Simulation summary

Formula & System & Method & Remark & Bond length d(O-H) [Å] & Bond length d(O-Si) [Å] & Oxygen–aluminum bond distance to the adsorbate [Å] & d(H···O) of the donated H-bond [Å] \\
\hline
hydroxylated α-cristobalite SiO2(101) (single silanols, 4.9 OH/nm²) & surface O atom (bonded to H and Si, and to Al of the adsorbate; donating an H bond to O; 0.1 Å below the adsorbate-free surface's top heavy atom) beside the adsorbed product of the step O-AlMe2* + H → O-AlMe* + CH4 (earlier: AlMe3 monomer binds at O-H and loses Me as CH4), adsorbate coverage of 0.61 per nm² & r2SCAN+rVV10 & the product may have lower forms & 0.98 & 1.68 & 2.03 & 2.23 \\